First-principles data

compound; space group; case; method; conduction band minimum below the vacuum level [eV]
Pb3CdSeTe3 (010) surface; #8; 4.4 Å film; hybrid DFT (HSE06); 3.07
Cs3Rb2I5; C2/m; (100) surface, 7.6 Å film; hybrid DFT (HSE06); 1.76
NaO2Br (010) surface; #14; 5.7 Å film; DFT (PBEsol); 2.79
HgSbTeI; Cm; (010) surface, 8.5 Å film; rVV10; 4.23
SrAu2SiSe4 (010) surface; #23; 15.4 Å film; DFT (PBEsol); 4.05
Pb4SSe2Te (11-20) surface; #160; 8.7 Å film; DFT (PBEsol); 3.70
Si2CGe; Cm; (010) surface, 6.6 Å film; DFT (r2SCAN); 4.44
Pb5CdS6 (100) surface; #12; 10.1 Å film; DFT (PBEsol); 4.58